DFT results

At the r2SCAN+rVV10 level, KRbAsH (Cm, no. 8) shows a m_e* (10° from a*) of 0.26 m_0, an electron m* (∥ b) of 0.27 m_0 and a m_e* at 10° from c of 0.44 m_0.